Computed values

Formula  Space group  System  Theory  Remark  Result
Ag$_3$Zr$_2$  P4/nmm, no. 129  -  r2SCAN meta-GGA  -  electrons per atom (filled shells, Zr 4d) 3.1; band centre from the Fermi level (filled shells, Zr 4d) -1.83 eV; electrons per atom (filled shells, Ag 4d) 9.7; band centre from the Fermi level (filled shells, Ag 4d) -5.43 eV
InZnFe$_6$N$_2$  R-3m, no. 166  -  r2SCAN meta-GGA  -  absorption of a small sphere in water (400 to 700 nm) 13 μm²/μm³; absorption of a small sphere in water (700 to 1350 nm) 6.0 μm²/μm³
CsCl-type HgNd  -  -  r2SCAN meta-GGA  -  site moments without 4f moments (Nd) 0.22 μB; site moments without 4f moments (Hg) 0.03 μB
HfSrK$_2$H$_8$  I-4, no. 82  -  r2SCAN meta-GGA  -  electrons per atom (filled shells, K 3p) 6.0; band centre from the valence band top (filled shells, K 3p) -12.74 eV; electrons per atom (filled shells, Hf 5d) 3.0; band centre from the valence band top (filled shells, Hf 5d) -0.87 eV; electrons per atom (filled shells, H 1s) 1.4; band centre from the valence band top (filled shells, H 1s) -1.31 eV
Rb3MgF6  I4/m  -  r2SCAN meta-GGA  -  net moment 0.10 μB/atom
ScGa2  Cmmm  -  r2SCAN meta-GGA  -  mean Bader charge (Sc) 1.40 e; mean Bader charge (Ga) -0.70 e
C$_{10}$H$_8$N$_2$O$_7$P$_2$Sn$_3$  P-1, no. 2  -  r2SCAN+rVV10 shifted to the HSE06 gap  -  refractive index at 589 nm (at 23° from a) 1.93; refractive index at 589 nm (at 46° from b) 2.00; refractive index at 589 nm (at 33° from c) 2.05
NbMn2Ni9  P4/mmm  -  r2SCAN meta-GGA  -  electrons per atom (filled shells, Nb 4d) 4.4; band centre from the Fermi level (filled shells, Nb 4d) -3.57 eV; electrons per atom (filled shells, Mn 3d) 5.7; band centre from the Fermi level (filled shells, Mn 3d) -2.66 eV; electrons per atom (filled shells, Ni 3d) 8.8; band centre from the Fermi level (filled shells, Ni 3d) -2.22 eV
TmIr$_3$B$_2$  P6/mmm  -  r2SCAN meta-GGA  -  plasma frequency 4.30 eV; rms Fermi velocity 5.84 ×10⁵ m/s; resistivity times mean free path 16.6 ×10⁻¹⁶ Ω m²; lowest plasma frequency 3.29 eV; highest plasma frequency 5.82 eV; resistivity times mean free path along best axis 9.70 ×10⁻¹⁶ Ω m²
YMg2Zn  F-43m  -  r2SCAN meta-GGA  -  states at the Fermi level 0.39 per eV per atom
BiAg$_2$BaAs  P4/nmm, no. 129  -  r2SCAN+rVV10  -  volume 25.8 Å³/atom
LiAg2NpS4  P2/m  -  r2SCAN meta-GGA  -  mean Bader basin volume (Li) 3.7 Å³; mean Bader basin volume (Ag) 18.0 Å³; mean Bader basin volume (Np) 18.2 Å³; mean Bader basin volume (S) 24.8 Å³
La2ZnSe4  Fd-3m  -  r2SCAN+rVV10  -  mean Bader charge (La) 1.83 e; mean Bader charge (Zn) 0.91 e; mean Bader charge (Se) -1.14 e
In$_7$Te  Fm-3m, no. 225  -  r2SCAN meta-GGA  -  states at the Fermi level per eV per atom of its element (In 5s) 0.11; states at the Fermi level per eV per atom of its element (In 5p) 0.27; states at the Fermi level per eV per atom of its element (Te 5s) 0.043; states at the Fermi level per eV per atom of its element (Te 5p) 0.26
CsDyZnSe3  Cmcm  -  r2SCAN+rVV10 shifted to the HSE06 gap  -  refractive index at long wavelengths 2.30; electronic permittivity 5.28; refractive index at 589 nm 2.43; birefringence at long wavelengths 0.117; birefringence at 589 nm 0.149; Abbe number 13
NiCuTe$_3$  Cmc2$_1$, no. 36  -  r2SCAN meta-GGA  -  bulk modulus 64 GPa
YLaK$_2$S$_4$  P2/m, no. 10  -  r2SCAN + SOC  -  r2SCAN gap with the coupling 2.75 eV
PbSr$_3$H$_2$  Cmcm, no. 63  -  r2SCAN+rVV10  -  electron density of states mass 0.32 m_e; effective density of conduction states at 300 K 4.6e+18 per cm³; distance to the next conduction band 0.62 eV; hole mass 0.67 m_e; hole density of states mass 1.2 m_e; effective density of valence states at 300 K 3.2e+19 per cm³
Ti6Nb2Al  C2/m  -  r2SCAN meta-GGA  -  resistivity times mean free path along worst axis 22.1 ×10⁻¹⁶ Ω m²
C$_6$H$_{12}$FeN$_8$O$_8$  P-1, no. 2  Fe-57 Mossbauer data  r2SCAN+rVV10  -  isomer shift against α-iron (Fe) 0.38 mm/s; quadrupole splitting (Fe) 0.84 mm/s; field gradient Vzz (Fe) 4.96 ×10²¹ V/m²; field gradient's asymmetry (Fe) 0.29
ScY$_3$Ca$_3$S$_8$  R-3m, no. 166  -  r2SCAN meta-GGA  -  volume 22.9 Å³/atom
WPO5  P212121  -  r2SCAN+U  -  magnetisation 0.11 T
LiSrPuO5  C2/c  -  HSE06 hybrid DFT  -  calculated least direct gap 3.20 eV
U$_4$P$_3$Se  Pmmm, no. 47  -  r2SCAN meta-GGA  -  volume 23.6 Å³/atom
YbZnSn  P63mc  -  r2SCAN meta-GGA  -  permittivity at 633 nm (ε1) 23; permittivity at 633 nm (ε2) 16
Zr2Rh5Ga  Pbam  -  r2SCAN meta-GGA  -  nearest neighbours (Rh–Ga) 2.59 Å; nearest neighbours (Zr–Rh) 2.73 Å
C$_{16}$H$_{15}$NOS  P1, no. 1  -  r2SCAN + SOC  -  valence spin splitting 0.00 meV; conduction spin splitting 0.00 meV
AlTaZr  Imma, no. 74  -  r2SCAN meta-GGA  -  states at Fermi level with spin-orbit coupling 0.94 per eV per atom; cohesive energy with spin-orbit coupling 5.86 eV/atom
RuLa$_2$CaC$_4$  C2/m, no. 12  -  r2SCAN meta-GGA  metallic, and in good metals electrons carry most of the heat  bulk over shear modulus 2.45; longitudinal sound speed 4.91 km/s; transverse sound speed 2.52 km/s; mean sound speed 2.83 km/s; Debye temperature 328 K; minimum lattice thermal conductivity 0.84 W/(m K)
La$_8$As$_3$Te$_4$Se  R-3m, no. 166  -  r2SCAN+rVV10  -  mean Bader charge (La) 1.56 e; mean Bader charge (As) -1.84 e; mean Bader charge (Te) -1.37 e; mean Bader charge (Se) -1.51 e
Cu$_2$K$_3$O$_4$  Cmcm, no. 63  -  r2SCAN meta-GGA  -  calculated band gap 0.53 eV
In$_3$AgMg$_4$  P4/mmm, no. 123  -  r2SCAN meta-GGA  -  plasma frequency 8.09 eV; rms Fermi velocity 12.3 ×10⁵ m/s; resistivity times mean free path 9.80 ×10⁻¹⁶ Ω m²; lowest plasma frequency 7.22 eV; highest plasma frequency 8.50 eV; resistivity times mean free path along best axis 9.15 ×10⁻¹⁶ Ω m²